Calculated properties

1. La2Si2O7 (amorphous), reaction Si-O + H2 → Si-H + H-O of one molecule with one Si-O bond, at a representative 1.61 Å Si–O bond, with the attacked Si coordinated by 4 O, and the leaving O by 1 Si and 2 La at 100° and 143° to that bond: transition-state theory on r2SCAN+rVV10 (remark: not checked against measurements; a learned potential made the glass; may be several orders of magnitude too high; the search is unsure in glasses with a metal; the attacked bond doesn't fully break; no tunnelling or back reaction) log10 of the reaction rate per bond in s⁻¹ at 25 °C, in equilibrium with the gas at 1 bar -35.7
2. amorphous phase of In-Ga-Zn-O with 10:1:1 cation stoichiometry, O atom (bonded to 3 In; 3.65 Å from the defect) at an O vacancy with one H 2.6 Å away (charge -1; as H on metal; the missing O was bonded to 3 In; the metals nearest to the vacant site are In at 1.9 Å, In at 2.2 Å, In at 2.3 Å, In at 2.9 Å and Zn at 3.2 Å): DFT-r2SCAN (remark: such values missed their lab check; a learned potential made the glass; it may ionize in a larger cell; metals trap two of the electrons, and in HSE06 such forms are almost never as stable as charge +1) oxygen-17 quadrupolar coupling C_Q 3.54 MHz, asymmetry ηQ of the quadrupole coupling tensor 0.19